Computed values

1. SiO2/4H-SiC (polar faces), C atom (bonded to 1 O at 1.49 Å and 3 Si at 1.86 to 1.95 Å; 0.7 Å into the 4H-SiC from the interface at the C face (000-1) of 4H-SiC) in a stack: HSE (remark: one small model of the interface) intrinsic-atomic-orbital (IAO) charge of C (ground state) -0.57 e